Calculated properties

α-cristobalite SiO2(101) surface with 4.9 single silanol groups per nm², band of the O-H stretch of OH bonded to Si (one mode per cell) at the reacting site after the step O-H* + SiMe3(OMe) → O-SiMe2(OMe)* + CH4, 1.6 nm² surface cell
functional: DFT (PBEsol)
remark: the product may have lower forms
average interatomic distance in the bonds that stretch: 0.977 Å